First-principles data

Q: What does DD-r2SCAN give for the tungsten interstitial in m-HfO₂ (spin-polarized, total moment 1 μB at charge state +1 and 0 μB at charge state 0) (remark: the spin is unsure; such values missed their lab check)?
A: The Franck–Condon energy EFC in final charge state +1, from the ground-state geometry of initial charge state 0 is 0.92 eV, the SHR in charge state +1, from the geometry of charge state 0 is 28, the energy of the effective phonon mode at charge +1, 1D configuration coordinate for the +1/0 transition is 26 meV, the Franck–Condon energy EFC in final charge state 0, from the ground-state geometry of initial charge state +1 is 0.83 eV, the SHR in charge state 0, from the geometry of charge state +1 is 25 and the energy of the effective phonon mode at charge 0, 1D configuration coordinate for the +1/0 transition is 25 meV.

Q: What does DD-r2SCAN give for a substitutional osmium impurity at the magnesium site in MgO (spin-polarized, total moment 1 μB at charge state +1 and 0 μB at charge state 0) (remark: such values missed their lab check)?
A: The Franck–Condon energy EFC in final charge state +1, from the ground-state geometry of initial charge state 0 is 1.23 eV, the SHR in charge state +1, from the geometry of charge state 0 is 15, the energy of the effective phonon mode at charge +1, 1D configuration coordinate for the +1/0 transition is 80 meV, the Franck–Condon energy EFC in final charge state 0, from the ground-state geometry of initial charge state +1 is 1.27 eV, the SHR in charge state 0, from the geometry of charge state +1 is 16 and the energy of the effective phonon mode at charge 0, 1D configuration coordinate for the +1/0 transition is 78 meV.